1. (001)-oriented Cs2VF4 surface (#139), 14.6 Å film: DFT (r2SCAN) (remark: not the ground state) surface energy γ 0.11 J/m²